- trigonal Hf6 Po2 S1 in P-3m1: r2SCAN magnetic moment per atom 0.00 Bohr magnetons per atom
- tetragonal Ge1 Mg1 Ni1 in P4/nmm: PBEsol magnetic moment per atom 0.00 Bohr magnetons per atom
- monoclinic Dy6 O12 Te1 in P2₁/c: r2SCAN bulk elastic modulus 156 GPa
- rhombohedral Se1 Ti1 in R-3m: r2SCAN theoretical density 6.10 g/cm^3, E_hull (compound itself excluded from the hull) 36 meV atom⁻¹, cohesive energy per atom 4.85 eV/atom, electronic DOS g(EF) 0.23 per eV per atom
- LiIn4Se5 in P-3m1: r2SCAN volume per atom 29.0 A^3/atom
- tetragonal B1 Be2 Li1 O4 in I-4: r2SCAN volume per atom 6.9 A^3/atom
- TiBO3 in C2/c: r2SCAN+U calculated Eg^dir 1.63 eV
- tetragonal Mg1 Mn1 O4 Sn1 in P4₁22, temperature: 300, grain: 50: Boltzmann equation in PET-OMat, on a structure that the potential relaxed and DFT didn't orientationally averaged lattice thermal conductivity κ_lat with grain-boundary scattering (d = 50 nm, T = 300 K, ML potential, BTE) 3.87 W/m-K